Q: What does PET-OMat-S+D3(BJ) (machine-learned potential) give for willemite-II silicon nitride (I4̄3d)?
A: The energy relative to the P63/m structure is 70.60 meV/atom.